First-principles data

formula & space group & theory & D(E) averaged from about 0.4 eV below to about 0.4 eV above E$_F$ [states/eV per atom] \\
\hline
Sn$_3$Si$_3$CGe$_5$ & Cm & rVV10 & 0.066 \\